Simulation summary

| compound | space group | functional | computed band-gap energy [eV] |
|---|---|---|---|
| BaAlGaO4 | Cc | HSE06 | 5.27 |